Computed values

PBE run on HfCu (P6̄m2), fixed TiCu cell finished: electronic density of states near the Fermi level (within about 0.2 eV) = 0.920 states/eV per atom, avg. Fermi velocity vF = 3.736 10⁵ m/s